Calculated properties

crystal  space group  system  functional  result
trigonal SbS  No. 164  at the lattice parameters of BiS  optB88-vdW  near-Fermi-level density of states (DOS, window half-width ≈ 0.4 eV) 0.137 states/eV per atom
orthorhombic Ag₃In₂  No. 70  -  LAK  near-Fermi-level density of states (DOS, window half-width ≈ 0.2 eV) 0.297 states/eV per atom
monoclinic K₂TaNbO₆  No. 8  uniaxial strain ∥ [001]: +2%  PET-OMAD-S (machine-learned potential)  mean atomic volume 12.8 Å3/atom
cubic Ti₃GeO  No. 221  at the lattice parameters of Ti₃PbO  SevenNet-0 (machine-learned potential)  isotropic aggregate V_P 5.237 km s⁻¹; polycrystalline shear wave velocity 2.562 km s⁻¹; Debye temperature (elastic) 346.4 K